- Sn2Ge2Se5S3, sheet, under an in-plane biaxial strain of -2.4%: HSE06@PBE (remark: doubtful) valence band maximum below the vacuum level 6.14 eV